According to rev-vdW-DF2 with HSE06 band edges, Mo on Ge's site in Ge4SeS3 (space group P-1) (an ordered alloy, on the 2i site with 3 S neighbours at a mean 2.44 Å, with the pure elements as reservoirs) (remark: not checked against measurements) has a defect formation energy E^f for a mid-gap Fermi level of 1.49 eV and a defect charge state q (E$_F$ at midgap) of 0.00 e.
At the rev-vdW-DF2 with HSE06 band edges level, a Te-for-S substitution (Te$_\text{S}$) in Ge$_4$Se$_3$S (space group #2) (ordered alloy, chemical potentials referenced to the elemental phases) (remark: not checked against measurements) shows a defect formation energy E^f for a mid-gap Fermi level of 0.65 eV and a defect charge state q (E$_F$ at midgap) of 0.00 e.